Computed values

Calculations on Zn2AlSbS2 (#36) with r²SCAN yield an average volume per atom of 22.5 Å³ per atom.
Calculations on Hf4Ru7As6 (#38) with r²SCAN yield a magnetization M of 0.00 μB/atom.